Ir4AgCu [Amm2] by vdW-DF-cx => average volume per atom 14.3 Å³ per atom
Pd2Au5Ag [Pbam], Cd atom occupying an Ag lattice site, substitution level 1/4 by r²SCAN+SOC => DOS within ~0.4 eV of E_F 0.315 states/eV per atom
W3MoS3Te5 [P1], neutral S vacancy (site 1 of 3), 24-atom cell by LDA => theoretical largest gap near E_F 0.270 eV, theoretical energy gap between occupied and unoccupied states 0.270 eV
BaLaZn2Si2 [P-3m1], Cd substituting for Zn, 1 in 8 by WC (remark: doubtful: it includes the strain energy of another functional's geometry) => energy of substitution 0.28 eV